First-principles data

* vacuum-separated HfO2 (101) slab containing 8 cation planes and constructed from the non-centrosymmetric orthorhombic structure (space group Pca2_1), polar c axis, coverage of 3 HF per 36 Å² on each face: LDA on r2SCAN+rVV10 geometries (remark: not checked against measurements; includes the effect of the field from its faces' net charge; it may have no barrier to the lower form; only metastable) surface excess energy per unit area relative to the parent crystal and gaseous HF at 0 K, averaged over both sides -0.661 J/m2, energy above the monoclinic bulk (space group P21/c), with HF referenced to the free molecule at 0 K -139.2 meV per cation, E_ads per HF on the clean slab (negative if exothermic) -2.171 eV
* vacuum-separated ZrO2 (101) slab containing 6 cation planes and constructed from the non-centrosymmetric orthorhombic structure (space group Pca2_1), polar axis: c, adsorbates: none: one-shot HSE06 on r2SCAN+rVV10 orbitals and geometries (remark: not checked against measurements; includes the effect of the field from its faces' net charge; it may have no barrier to the lower form; only metastable) slab energy in excess of the bulk crystal divided by the total area of both surfaces 1.691 J/m2, ΔE vs. bulk monoclinic (P21/c) 714.7 meV per cation
* vacuum-separated Hf0.5Zr0.5O2 (001) slab containing 4 cation planes and constructed from the non-centrosymmetric orthorhombic structure (space group Pca2_1), polar axis: c, cation order: alternating Hf/Zr planes, H2O uptake per face: 2 per 26 Å² cell, face labels: by as-cut polarization: r2SCAN on r2SCAN+rVV10 geometries (remark: not checked against measurements; the film left that phase as it relaxed, and what it became depends on the search) surface excess energy per unit area relative to the parent crystal and gaseous H2O at 0 K, averaged over both sides -0.201 J/m2, energy above the monoclinic bulk (space group P21/c), with H2O referenced to the free molecule at 0 K -27.6 meV per cation